[PBEsol ΔSCF on r²SCAN+rVV10 geometries] bare Ru(0001), O atom (bonded to C and Si, and to Ru of the surface; one of 2 alike) of intact adsorbed Si(nPr)(OMe)3, coverage 0.63 per nm² (remark: its lab check passed, but had no case like this): O 1s binding energy (referenced to the Fermi level, calibrated to one measured line) = 532.91 eV
[LAK on r²SCAN geometries] amorphous InZnO_x (In/Zn = 1/5), Zn atom (bonded to 4 O; 3.52 Å from the defect) at interstitial H (charge -1; as a hydroxyl; nearest metals Zn at 2.0 Å, Zn at 2.3 Å, Zn at 2.5 Å, Zn at 2.5 Å and Zn at 2.8 Å) (remark: such values missed their lab check; a learned potential made the glass; it may ionize in a larger cell; metals trap two of the electrons, and in HSE06 such forms are almost never as stable as charge +1; the sign means little, as η is near 1): ⁶⁷Zn NQCC (C_Q) = 19.0 MHz
[LAK on r²SCAN geometries] amorphous In-Ga-Zn-O (In:Ga:Zn = 3:1:1), O atom (bonded to 3 In and 1 Zn; 3.35 Å from the defect) at an O vacancy (charge 0; the missing O was bonded to 4 In; nearest metals In at 1.8 Å, In at 1.9 Å, In at 2.3 Å, In at 2.8 Å and Zn at 3.8 Å) (remark: such values missed their lab check; a learned potential made the glass; the structure isn't a minimum in HSE06; includes a lasting rearrangement of the glass): ¹⁷O QCC (C_Q) = -1.95 MHz
[r²SCAN] amorphous InGaO_x (In/Ga = 2/1), In atom (bonded to 6 O; 3.41 Å from the defect) at interstitial H (charge -1; as H on metal; nearest metals In at 1.8 Å, In at 2.0 Å, In at 3.0 Å, In at 3.4 Å and Ga at 3.5 Å) (remark: not checked against measurements; a learned potential made the glass; usually not the lowest form at this charge; includes a lasting rearrangement of the glass; without the cell's charged background, about 0.2 eV higher per unit of positive charge; with the core hole its sign may differ): initial-state In 1s core-level shift (CLS) from the mean In binding energy in the defect-free film = 0.09 eV, change in the atom's initial-state In 1s binding energy on introducing the defect = -0.12 eV
[ωB97M-V/SMD//B3LYP-D4] aqueous Si–N cleavage of the Si(NHSiH3)(OH)2-NHSiH3 cluster model of SiN_x with water as the reactant and NH3 as the promoter, 1 M etchant, 3 more waters treated explicitly, associative channel (remark: this method missed its lab check): electronic energy of the entrance-channel complex relative to the separated-reactant asymptote = -47.8 kJ/mol, relative electronic energy of TS1 (Si–O formation and H transfer, separated reactants set to zero) = -10.6 kJ/mol, electronic energy of the first intermediate (adduct) relative to the separated reactants = -33.2 kJ/mol, electronic energy change from the isolated reactants to transition state 2 (hydrogen transfer) = -13.0 kJ/mol, Eel(INT2, adduct) − Eel(separated reactants) = -47.5 kJ/mol, electronic energy of TS3 (Si-N bond cleavage) relative to the separated reactants = -45.3 kJ/mol
[r²SCAN] SiC (polytype 3C, space group F-43m, dopant Cd, C-site dopant occupancy 3.12%, concentration 1.5×10²¹ cm⁻³), neutral dopants arranged periodically, fixed undoped r2SCAN cell, without spin-orbit interaction (remark: not checked against measurements; its carriers are neither clearly free nor bound): VBM shift upon doping, with host-core alignment = -0.258 eV, unfolded spectral weight of the valence band maximum = 82 %, percentage contribution of cadmium to the valence band maximum (VBM) = 1.2 %, VB edge exchange splitting (minority spin minus majority spin) = 0.043 eV, host-core-aligned shift of the conduction band minimum (CBM) with doping = 0.101 eV, conduction-band-edge spectral weight after doping = 90 %
[DD-r²SCAN] HfZrO4 [Pc], nearest-neighbor Sr(Hf)–W(Hf) pair, ordered alloy, lowest-energy configuration for each charge state (remark: not checked against measurements): ΔV_rel (q = -1, EF = EV) = 10.1 Å³, Ω_rel for q = -1 with EF at the conduction-band minimum = 7.9 Å³
[r²SCAN-D4/SMD//B3LYP-D4] the aqueous oxidation of the Si-H bond of Si-H at a corner of a ten-atom cage cut from silicon and capped with H, as on a (111) face (a cluster model of silicon) by H2O2 with HF, 3 further explicit waters, etchant at 1 mol/L, its parts already together, one-step oxidation (remark: this method missed its lab check): maximum Gibbs energy rise from the reactants or any minimum to a later transition state at 25 °C = 103.0 kJ/mol, log10(k_Eyring/s⁻¹) per bond at 25 °C with 1 mol/L pre-associated etchant = -5.3
[rev-vdW-DF2] NbI5 adsorbate on Si-terminated NbSi2(10-12) bearing 9.8 H atoms nm⁻², slab cell with a surface area of 1.53 nm² (remark: the surface itself rearranges; the layer rearranges into a higher form than its reference, and a lower one may exist): adsorbate net charge from Bader charge analysis = -0.62 e, adsorption-induced work function change = 0.67 eV, highest adsorbate normal-mode frequency (harmonic approximation) = 203 1/cm
[HSE06 (relaxed in HSE06)] substitutional N on the O site in amorphous In-Zn-O (In:Zn = 1:2), original local environment of the O site: 2 Zn at 2.00 and 2.09 Å, 2 In at 2.08 and 2.09 Å (remark: a learned potential made the glass; not checked against measurements, and a related check on crystals missed; the RPA puts such levels lower in energy; one site in one model; may include the glass's own relaxation; a lower form of another sort isn't counted): charge-state transition level (+/-) under the CBM = 0.17 eV
[r²SCAN] amorphous InGaO_x (In/Ga = 1/2), O atom (bonded to 2 In and 1 Ga at 1.84 to 2.12 Å), defect-free, melt-quenched sample 3 (remark: such values missed their lab check; a learned potential made the glass): ¹⁷O QCC (C_Q) = 4.34 MHz, EFG asymmetry parameter η = 0.25
[harmonic transition-state theory on optB88-vdW//rev-vdW-DF2] the reaction Ir(acac)3* → Ir(acac)2* + acac* on Ir(111) precovered with 3.7 CH3 per nm², 1.61 nm² cell, acac: acetylacetonate (remark: the same calculation in rev-vdW-DF2 missed its lab check on clean surfaces' barriers; any barrier to entering the layer is left out; DFT didn't follow the whole path; may be too fast, as any rise to the separated fragments isn't counted): log₁₀ of the reaction probability per gas-surface collision at 300 °C, without blocking by the layer = -8.9
[r²SCAN] Mn at the coherent interface of Ir(111) with Ru(0001), substituting for Ir 1.1 Å from the interface plane, one solute atom per 0.77 nm², matched at 1:1 surface cells, rotated by 0°, Ru strained by 0.5% and 0.5% (remark: not checked against measurements; an idealized interface, with no sites tried inside the Ru): segregation energy relative to a substitutional site in bulk Ir (negative = favorable segregation) = 0.39 eV
[r²SCAN+rVV10] HfF4(100), ligand transfer F* + GaCl3 → Cl* + GaFCl2, which hands Cl to a top Hf atom (originally bonded to 6 F), 1.52 nm² cell: ΔZPE of activation from the adsorbed state = -0.01 eV, ΔZPE‡ (separated reactants → TS) = 0.03 eV, ΔZPE_ads (before reaction) = 0.04 eV, zero-point vibrational energy correction to the overall reaction energy, separated reactants to separated products = 0.00 eV
[PBEsol] α-quartz SiO2(10-10) with 7.6 vicinal silanols per nm², band of the O-H stretch of hydrogen-bonded OH bonded to Si (the lower in wavenumber of 2 such; one mode per cell) at the reacting site after the step O-H* + HfCl4 → O-HfCl3* + HCl, 1.3 nm² cell (remark: not checked against measurements; the product may have lower forms): surface-normal component of the infrared intensity per cell = 290 km/mol
[ωB97X-D3(BJ)] transition structure for gas-phase O-atom transfer, IrH(PF3)3 + N2O → IrH(O)(PF3)3 + N2, reaction path with spin multiplicity 1: N···O separation in the bond undergoing cleavage = 1.56 angstrom, Mayer bond order (MBO) of the N–O bond being broken = 0.63, r(Ir–O) for the bond being formed = 2.05 angstrom, Mayer bond order (MBO) of the Ir–O bond being formed = 0.59